Calculated properties

* AuFrBr₃ (space group No. 139): r²SCAN+rVV10 shifted to the HSE06 gap real part of the complex refractive index at 589 nm 1.63